Simulation summary

crystal  space group  case  method  remark  ¹⁴N isotropic hyperfine coupling constant [MHz]  axial part b of the ¹⁴N hyperfine interaction (A∥ = a_iso + 2b) [MHz]
wurtzite AlN  P6_3mc  Zn_Al-Ti_Al, charge -1, spin 1/2, about Cs symmetry, nucleus: N with 2 Al at 1.84 Å, 1 Ti at 1.90 Å and 1 Zn at 2.05 Å, 1.9 Å from the atom with the most spin  r²SCAN on HSE06 geometries  in a test radical the isotropic part was over 25% off the all-electron value  -3.90  -0.45